With HSE06 hybrid DFT, we obtain for Ra₂BiTaO₆ (#155) a magnetization M of 0.00 Bohr magnetons per atom.